DFT results

When CHCHCH(a) → C2H2(a) + CH(a) on the copper (111) surface is calculated with harmonic transition-state theory on optB88-vdW//rev-vdW-DF2 (remark: the same calculation in rev-vdW-DF2 missed its lab check on barriers), the lg(k_fwd/s⁻¹) at 200 °C is -4.0, the lg(k_fwd/s⁻¹) at 300 °C is -1.0, the lg(k_fwd/s⁻¹) at 400 °C is 1.1 and the common logarithm of the rate constant of the back reaction in s⁻¹ per site, at 300 °C and unit coverages is 7.2. We ran LDA on r2SCAN+rVV10 geometries on an m-ZrO2 (010) slab in vacuum (P21/c, 6 cation layers) (4 H2O adsorbed on each surface per 27 Å² cell) (remark: not checked against measurements; some molecules are loosely bound and turn easily; sensitive to the arrangement of H) and found that its absolute vacuum-level difference between the two surfaces is 0.02 eV. When H_O (one H on an O site) in amorphous InGaZnO4 (mean of the values at the individual sites) is calculated with HSE06 (remark: a learned potential made the glass; not checked against measurements; in r2SCAN it would probably ionise first at some sites), the lowest single-hop barrier from metal-bound H to hydroxyl, charge state +1 is 1.33 eV and the smallest activation energy for an elementary H jump between metal cations, charge state +1 is 1.88 eV. We ran harmonic transition-state theory on RPBE//rev-vdW-DF2 on the surface step CH2CCHCCH2* + O* → CH2CCHCCH* + OH* on the (111) face of molybdenum and found that its common logarithm of the rate constant of the forward reaction in s⁻¹ per site, at 200 °C and unit coverages is 1.7, its common logarithm of the rate constant of the forward reaction in s⁻¹ per site, at 300 °C and unit coverages is 3.7, its common logarithm of the rate constant of the forward reaction in s⁻¹ per site, at 400 °C and unit coverages is 5.1 and its common logarithm of the rate constant of the back reaction in s⁻¹ per site, at 300 °C and unit coverages is 5.9. We ran harmonic transition-state theory on optB88-vdW//rev-vdW-DF2 on the conversion of the adsorbates Al(CH3CH(CH2)CH3)3Br and ScBr2 into the adsorbates Al(CH3CH(CH2)CH3)2Br and Sc(CH3CH(CH2)CH3)Br2 on Al3Sc(111) terminated by a mixed Al–Sc layer (remark: the same calculation in rev-vdW-DF2 missed its lab check on barriers; the saddle is only one stage's, and another may be higher; DFT didn't follow the whole path) and found that its common logarithm of the rate constant of the forward reaction in s⁻¹ per site, at 200 °C and unit coverages is 7.1, its common logarithm of the rate constant of the forward reaction in s⁻¹ per site, at 300 °C and unit coverages is 8.2, its common logarithm of the rate constant of the forward reaction in s⁻¹ per site, at 400 °C and unit coverages is 9.0 and its common logarithm of the rate constant of the back reaction in s⁻¹ per site, at 300 °C and unit coverages is 1.7. When B-steps, running along a close-packed direction with triangular microfacets, on the (111) surface of NiSi2 (fluorite structure, unreconstructed, terrace ending in a whole Si-Ni-Si layer, one layer high, from the vicinal (553) surface with terraces 14.3 Å wide, third lowest-energy edge termination in PBEsol at midway chemical potentials, whose least coordinated atom is Si with 4 neighbours, with 1 more Si atom per period than the crystal and its terraces would have) is calculated with r2SCAN+rVV10 on rescaled PBEsol geometries (remark: rough, as it depends on the slab's thickness; such dipoles came out smaller than the few measured ones), the step-edge dipole p_step per unit cell along the step (positive if the work function drops) is -0.378 D. We ran r2SCAN molecular dynamics on the recoil ejection of GeH from the surface of hydrogen-terminated germanium (110) surface with one H on each topmost atom (8.827 eV center-of-mass recoil of GeH along the outward normal, with its Ge atom 1.26 Å below the highest atom and 3 Ge-Ge bonds to the substrate, cell area 1.36 nm², T = 0 K, one trajectory) and found that its vertical displacement of GeH at 123.99 fs is 3.53 Å and its vertical displacement of GeH at 164.19 fs is 4.00 Å. We ran RPBE//rev-vdW-DF2 on the reaction iPr-dad* → CH3CH(CH3)NCHCNCH(CH3)CH3* + H* on Si-terminated CoSi2(111) (iPr-dad: 1,4-diisopropyl-1,4-diazabutadiene) (remark: not checked against measurements) and found that its reaction energy for separately adsorbed reactants and products is -0.49 eV. When an oxygen monovacancy in wurtzite ZnO [P63mc] (charge +1, spin 1/2, about C3v symmetry, nucleus: Zn with 4 O at 1.96 to 1.97 Å, 3.25 Å from the atom with the most spin) is calculated with PBEsol on HSE06 geometries (remark: this charge is never the stable one), the ⁶⁷Zn electric quadrupole coupling e²qQ/h is -1.13 MHz and the N↑ − N↓ in the atom's Voronoi cell is 0.004 electrons. When an m-HfO2 (110) slab in vacuum (P21/c, 8 cation layers) (+3% in-plane biaxial strain, unpassivated) is calculated with one-shot HSE06 on r2SCAN+rVV10 orbitals and geometries (remark: not checked against measurements; the k-mesh can miss a band edge), the two-surface average ionization energy (IE) is 6.94 eV, the depth of the conduction band minimum below the vacuum level, averaged over both faces is 1.62 eV and the calculated bandgap (counting any surface states) is 5.32 eV. We ran r2SCAN+rVV10 on initially bare Ni(111), after adsorbing 1.6 S per nm² (0.62 nm² cell) (remark: its electronic state is in doubt; this method missed its lab check on level shifts) and found that its φ is 5.15 eV and its ΔΦ relative to the unmodified surface is 0.21 eV. When Sn–O bond cleavage by H3PO4 in the tin silicate cluster model Sn(OH)3-OSi(OH)3 in aqueous solution (plus 3 explicit H2O, etchant conc. 1 M, route beginning with attachment of the incoming group to the metal) is calculated with PBE0-D3(BJ)/SMD//B3LYP-D4 (remark: this method missed its lab check; the change with temperature is unreliable; the vibrations don't confirm a saddle; the metal has fewer neighbors than in many solids, so may react far more easily than its film; the metal may hold too few waters; ωB97M-V's barriers on metals are below measured ones; forms with a further bridge, which can be much lower, were left out), the common logarithm of the transition-state theory (TST) rate per bond per second in 1 molar etchant at 80 °C is 5.8 and the common logarithm of the transition-state theory (TST) rate per bond per second in 1 molar etchant at 160 °C is 7.3. When an isolated pair of neutral S and Hg atoms (lowest electronic state found, spin-unrestricted) is calculated with scalar-relativistic r2SCAN, the ⟨S**2⟩ at r = 0.3 Å is 0.00, the ⟨S**2⟩ at r = 0.35 Å is 0.00, the ⟨S**2⟩ at r = 0.4 Å is 0.00, the ⟨S**2⟩ at r = 0.45 Å is 0.00, the ⟨S**2⟩ at r = 0.5 Å is 0.00 and the ⟨S**2⟩ at r = 0.6 Å is 0.30. We ran r2SCAN on oxygen trapped by the titanium vacancy in TiAl [P4/mmm] (O coordinated by 2 Al and 3 Ti) (remark: run without spin, though r2SCAN would give the crystal moments) and found that its ħω_min of the three O normal modes (frozen host) is 34 meV, its O LVM energy (middle of 3 modes, fixed host) is 44 meV and its vibrational quantum hν of O in a rigid host (stiffest of three modes) is 61 meV. When the reaction B2H6 → B2H6* (in which its B-H bond parts) on amorphous Al2O3 with 7.2 OH per nm² (1.11 nm² cell) is calculated with HSE06-D3(BJ)//r2SCAN+rVV10 (remark: r2SCAN+rVV10 missed its lab check on barriers; includes a surface proton's move; one patch of a glass that a learned potential made; the slab has a lower form), the activation energy from the adsorbed state is 0.47 eV. When a phosphorus-on-oxygen substitution in Y3Al5O12 garnet is calculated with HSE06 (remark: the host's gap may be too narrow; not checked against measurements), the (3+/+) level relative to the valence band maximum is 3.03 eV, the (3+/+) level's depth below the conduction band minimum is 3.26 eV, the (+/-) level relative to the valence band maximum is 3.77 eV and the (+/-) level's depth below the conduction band minimum is 2.52 eV. We ran r2SCAN+rVV10 on the reaction Si-O + H2O → Si-OH + H-O of one molecule with one Si-O bond in glassy Hf2Si2O5N2 (attack at the Si of one SiO3N1 unit, 1.59 Å bond taken as typical, leaving O shared by 2 Si with a bridging angle of 171°) (remark: not checked against measurements; a learned potential made the glass; other bonds change too; the search is unsure in glasses with a metal) and found that its energy of the molecular precursor state relative to the gas-phase molecule plus the empty glass is -1.84 eV. We ran r2SCAN+rVV10 on rs-Al0.75Sc0.25N with 8.33 cation% Ga (zero stress, one Al32Sc12Ga4N48 special quasirandom structure (SQS)) (remark: this method missed its lab check) and found that its ΔE relative to wurtzite is 201.5 meV per formula unit. We ran DD-PBE0 on r2SCAN+rVV10 geometries on Ga/Nb-substituted SrTiO3 in the perovskite structure (1 Ti-site Ga and 1 Ti-site Nb per 4 f.u.) (most stable arrangement identified, P4 cell fully relaxed at 0 GPa) (remark: not checked against measurements) and found that its calculated bandgap is 3.23 eV. We ran rev-vdW-DF2 on the splitting of surface-bound AlH(N(CH3)3) into surface-bound AlH and N(CH3)3 fragments on the Al-terminated (110) face of Al3Ta (remark: this method missed its lab check) and found that its intrinsic activation energy of the surface step, from the adsorbed reactant is 0.71 eV. When the gas-phase dissociation ZnCl2(NMe3) → ZnCl(NMe3) + Cl is calculated with ωB97M-V//ωB97X-D3(BJ) (remark: not checked against measurements), the bond strength (BDE, 0 K) is 4.71 eV. We ran PBEsol ΔSCF on r2SCAN+rVV10 geometries on a C atom (in C6H18HfN3; bonded to 3 H and N; one of 6 alike) of the adsorbed product of the step Hf(NMe2)4 → Hf(NMe2)3* + NMe2* on clean GaAs(110) slab (adsorption density 0.74 nm⁻²) (remark: its lab check passed, but had no case like this; the product may have lower forms) and found that its carbon 1s ionisation energy referred to the adsorbate-free surface's vacuum level after calibration against a single measured line is 290.55 eV. We ran B2GP-PLYP-D3(BJ)//ωB97X-D3(BJ) on gaseous Si(NsBu2) (name: (di-sec-butylamido)silicon) (remark: not checked against measurements; a ground state's spin is unsure) and found that its adiabatic electron affinity EA_ad is 0.15 eV and its anion vertical detachment energy is 0.24 eV. We ran CCSD(T)//ωB97X-D3(BJ) on the abstraction SiH4(g) + H(g) → SiH3(g) + H2(g) and found that its enthalpy of reaction at 298 K is -51.2 kJ mol⁻¹. When TiN [Fm-3m] (under uniaxial compression along [110], all other stress components relaxed) is calculated with RPBE (remark: past the first instability in r2SCAN), the compressive load per unit instantaneous area at 26.5% axial shortening is 125.9 GPa, the compressive load per unit instantaneous area at 27% axial shortening is 121.0 GPa and the compressive load per unit instantaneous area at 28% axial shortening is 121.0 GPa. When the reaction CH3* + H* → CH4(g) (recombinative desorption) at two neighbouring top atoms (Ga-CH3 and Ga-H) on otherwise hydrogen-passivated GaN(0001) with an in-plane strain of +1.5% (3/4 ML H, 1.08 nm² supercell) is calculated with transition-state theory on rev-vdW-DF2//r2SCAN+rVV10 (remark: r2SCAN+rVV10 missed its lab check on barriers), the log10 of the rate coefficient for crossing the barrier, in s⁻¹, at 700 °C is 1.1, the log10 of the rate coefficient for crossing the barrier, in s⁻¹, at 900 °C is 3.2 and the log10 of the rate coefficient for crossing the barrier, in s⁻¹, at 1100 °C is 4.6. When an In atom (neighbours O at 2.13, 2.17, 2.18, 2.21, 2.21 and 2.24 Å; nearest metal Zn at 2.96 Å; 4.85 Å from the defect) at an O vacancy (charge +1; the missing O was bonded to 1 In and 3 Zn; nearest metals In at 2.2 Å, Zn at 2.2 Å, Zn at 2.3 Å, Zn at 2.5 Å and Zn at 3.7 Å) in amorphous multicomponent oxide with In, Ga and Zn cations in a mole ratio of 2:1:2 is calculated with r2SCAN (remark: a learned potential made the glass; it may ionize in a larger cell; this form is never the stable one in HSE06), the spin-up minus spin-down s-electron count in the atomic PAW sphere is 0.004 electrons, the α minus β p-electron population in the atom's PAW sphere is 0.000 electrons and the d component of the site-projected spin magnetisation (PAW sphere) is 0.000 electrons. When the second transition state in the aqueous cleavage of the Zn-O bond of Zn(OH)(H2O)2-OZn(OH)(H2O)2 (a cluster model of an oxide of In, Ga, Zn or Sn, such as IGZO or ITO) by HF (3 further explicit waters, etchant at 1 mol/L, a path on which the metal first binds the new group; at this point: Zn-O breaks) is calculated with ωB97M-V/SMD//B3LYP-D4, the WBI(Zn–O_leaving) is 0.05, the central Zn atomic charge (IAO) is 1.57 e and the IAO-derived partial atomic charge on the O being displaced is -1.05 e. When SiCl2I2 adsorbed on Si-terminated tetragonal MoSi2(112) is calculated with r2SCAN+rVV10//rev-vdW-DF2 (remark: the same calculation in rev-vdW-DF2 missed its lab check; an adsorbate has partly split), the ΔE_ads (negative for stable adsorption) is -0.75 eV and the energy of formation from HCl(g), SiH4(g), HI(g) and H2(g) is -3.74 eV. When the reaction B-N + H2O → B-OH + H-N of one molecule with one B-N bond in amorphous SiBCN with 8% H (modelled as Si28B24N54C8H10) (at one 1.49 Å bond picked as typical, with the attacked B bonded to 2 N and 1 C, and the leaving N to 1 B and 2 Si at angles of 104° and 129° to the bond, before the molecule comes) is calculated with r2SCAN+rVV10 (remark: the glass is a bond-switching model), the Bader charge on the attacked B atom is 2.17 e and the Bader charge on the leaving N atom is -2.29 e. When an aluminum-on-titanium substitution in tetragonal SrTiO3 [I4/mcm] (charge +1, spin 1, about C1 symmetry, nucleus: Ti with 6 O at 1.84 to 2.14 Å, 2.14 Å from the atom with the most spin, mean of 2 alike) is calculated with PBEsol on HSE06 geometries (remark: some of the distortion may be the host's own), the ⁴⁷Ti isotropic hyperfine coupling constant is 0.87 MHz, the dipolar hyperfine constant T for ⁴⁷Ti (A∥ = a_iso + 2T) is -0.04 MHz, the ⁴⁷Ti quadrupolar coupling constant is 8.17 MHz and the N↑ − N↓ in the atom's Voronoi cell is -0.016 electrons. When La3Pt2 [R-3] (crystal structure from r2SCAN) is calculated with HSE06 + Boltzmann transport with a constant mean free path (remark: not checked against measurements), the transverse orbital magnetoresistance Δρ/ρ at Bλ = 100 T nm (averaged over three axes) is 6.5 %, the transverse orbital magnetoresistance Δρ/ρ at Bλ = 1000 T nm (averaged over three axes) is 130 %, the relative resistivity change from orbital motion in a longitudinal magnetic field, averaged over three axes at Bℓ = 100 T nm is 3.7 % and the relative resistivity change from orbital motion in a longitudinal magnetic field, averaged over three axes at Bℓ = 1000 T nm is 59 %.